Calculated properties

crystal & space group & system & method & remark & result & measured \\
\hline
bare SrO-terminated tetragonal SrTiO$_{3}$(001) & - & etch step COF2(g) → COF (on 1 O and 2 Sr) + F (on 3 Sr and 1 Ti) (COF2 breaking its C-F bond), 1.21 nm² supercell & r²SCAN+rVV10 & not checked against measurements; no saddle was found & energy barrier from the start of the reaction path 0.00 eV & - \\
2H-MoTe2 & P63/mmc & Sb on Te's site & r²SCAN+rVV10 with HSE06 band edges + a hydrogenic model with r²SCAN's band mass & this method missed its lab check & E(0/-1) - E$_{VBM}$ 0.08 eV; E$_{CBM}$ - E(0/-1) 1.11 eV & - \\
wurtzite Al$_{0.67}$Sc$_{0.33}$N(0001) thin-film capacitor with its top and bottom V(001) electrodes shorted together & - & 8 cation planes thick, ordered alloy with zigzag chains of the rarer cation, bcc V strained to fit the film, single domain, at the interface that the polarization points toward & r²SCAN+rVV10 & not checked against measurements; the electrode is strained by up to 5.4%; an interface reacted & d$_{int}$ (last cation plane of the film to first plane of the electrode) 2.18 Å; interface-plane rumpling on the electrode side 0.33 Å; total Bader charge in the interface-side half of the electrode slab 5.56 e/nm²; mean Bader charge on the outermost nitrogen atoms of the film -2.12 e; Δz$_{max}$ of the film's N beyond its outermost cations 1.93 Å & - \\
Ag on Pd's site beside a vacancy of Se in free-standing monolayer PdSe2 (pentagonal) & - & - & rev-vdW-DF2 & - & favored charge state with the Fermi energy at the gap centre 0.00 e & - \\
Ru(C6H6)(chd) adsorbed on Ru(10-15) precovered with 11.8 H per nm² & - & 1.69 nm² cell, chd: 1,3-cyclohexadiene & rev-vdW-DF2 & - & q$_{Bader}$(ads) -0.12 e; adsorption-induced work function change -1.32 eV; harmonic ν$_{max}$ of the adsorbate 3096 cm⁻¹ & - \\
amorphous In-Ga-Zn oxide (In:Ga:Zn = 2:1:1) & - & metal atom (of those within 4 Å) whose 1s level changes most at an O vacancy (charge +2) & LAK ΔSCF on r²SCAN geometries & not checked against measurements; a learned potential made the glass; some sites include a lasting rearrangement of the glass & Ga 2p ΔBE spread (1σ over the 4 selected sites that are Ga) 0.52 eV; In 3d ΔBE spread (1σ over the 13 selected sites that are In) 0.42 eV & - \\
clean Mo(110) & - & inhibitor layer of tris(dimethylamino)(methyl)silane (bound by SiMe(NMe2)3 → SiC5H15N2* + C2H6N*), lateral cell area 1.54 nm², 0.7 molecules per square nanometre & r²SCAN+rVV10 & - & work function 3.45 eV & - \\
a free-standing (101) film of 6 cation layers cut from rutile (P42/mnm) SnO2 & - & with 1 × (O replaced by NH) on each face per 27 Å² cell & PBEsol on r²SCAN+rVV10 geometries & not checked against measurements; sensitive to the arrangement of H & absolute value of the vacuum-level discontinuity across the film 0.01 eV & - \\
rutile TiO2 & - & (111) film strained 50% of the way to the lattice of SnO2, space group Cc & r²SCAN+rVV10 & not checked against measurements & O-projected weight of the valence band edge 0.96; Ti weight at the conduction band minimum (CBM) 0.94; O weight at the conduction band minimum (CBM) 0.06 & - \\
Zr$_{3}$Al & Pm-3m & Al interstitial & PBEsol + defect scattering theory & not checked against measurements; a host atom left its site as it relaxed; another form has nearly the same energy & residual resistivity per atomic percent in the dilute limit 46.9 μΩ cm per at.% & - \\
Nb$_{2}$O$_{5}$ with an amorphous structure & - & one Ne atom, at the migration bottleneck of one glass model, inside a ring with 7 Nb and 7 O members, centred 1.17 Å from the nearest atom before gas insertion, tightest contact 2.35 Å from guest Ne to host O & PBE0-D3(BJ) on r²SCAN+rVV10 geometries & not checked against measurements; a learned potential made the glass; bonds of the glass change; the top is approximate, as no saddle converged & permeation activation energy E$_{P}$ (maximum along the most favorable pathway through the glass, measured from the free gas) 1.06 eV; diffusion barrier (highest point on the lowest-barrier path through the glass, relative to the lowest-energy site) 1.13 eV & - \\
Si$_{2}$N$_{2}$O with an amorphous structure & - & one H2O molecule, passing through a ring of 7 Si, 5 N and 2 O at one periodic cell's bottleneck, centred 1.79 Å from the nearest atom of the undisturbed structure, closest contact 1.42 Å between H of the gas and O of the glass & r²SCAN+rVV10 & a learned potential made the glass; for the intact gas, which may also react with the glass & hop length d over the migration barrier 2.8 Å; largest shift in position of a glass atom from before to after the hop 1.0 Å; single-hop migration barrier from the shallower site (coarser settings) 0.10 eV; energy barrier for that single jump from its lower-energy side at coarser settings 1.44 eV & - \\
wurtzite-structure GaN with 12.5% anion-site occupancy by oxygen and 4.17% charge-compensating metal-site vacancies & - & monodomain state, Ga$_{46}$N$_{42}$O$_{6}$ cell at its equilibrium lattice parameters & PBEsol & not checked against measurements & second-order elastic constant C11 307 GPa; second-order elastic constant C12 116 GPa; second-order elastic constant C13 85 GPa; second-order elastic constant C33 343 GPa; second-order elastic constant C44 82 GPa & - \\
tantalum disilicide & P6$_{4}$22 & (10-12) face, outer planes as cut: Si/Si2/Si/TaSi at depths of 0.0/0.5/0.9/1.3 Å & rev-vdW-DF2 & not checked against measurements & work function φ 5.1 eV & TaSi2 (P6222): work function = 4.71 eV (298 K) \\
hcp cobalt & P6$_{3}$/mmc & diffusion of Co-site Mo via Co vacancies, path: the lowest for long-range travel & PBEsol & a rival form or path lies close; the same calculation in RPBE missed its lab check & volume of migration, defined as +∂E$_{m}$/∂p 2.1 Å^3; rate of change of the diffusion barrier with equibiaxial tensile strain in the (001) plane -29 meV/%; (∂E$_{m}$/∂ε)_min over orientations, uniaxial stress along [100], tension positive -48 meV/%; maximum strain derivative of the migration barrier over orientations, uniaxial stress along [100] (tensile strain positive) 54 meV/% & - \\
an isolated pair of neutral Sn and Pb atoms & - & lowest electronic state found, relative to the separate atoms & scalar-relativistic ωB97M-V & not checked against measurements; lacks spin-orbit coupling, which matters here & interaction energy at a separation of 1.2 Å 145.9 eV; interaction energy at a separation of 1.3 Å 93.98 eV; interaction energy at a separation of 1.4 Å 60.86 eV; interaction energy at a separation of 1.5 Å 39.48 eV; interaction energy at a separation of 1.6 Å 25.50 eV; interaction energy at a separation of 1.8 Å 10.15 eV & - \\